Calculated properties

- a-SiO2 terminated by OH at an areal density of 4.1 nm⁻², band of the bend of OH bonded to Hf and Si (mixed with the Si-O stretch of O bonded to Hf and Si; the higher in wavenumber of 2 such; one mode per cell) at the reacting site after the step (O)2HfCl2* + H2O → (O)2HfCl(OH)* + HCl (earlier: HfCl4 binds at O-H and loses Cl as HCl, then the grafted group loses Cl as HCl to another O-H), 1.5 nm² cell: rev-vdW-DF2 (remark: such values missed their lab check in r2SCAN+rVV10; one small patch, and a learned potential made the glass; the product may have lower forms) ω_harm 983 cm-1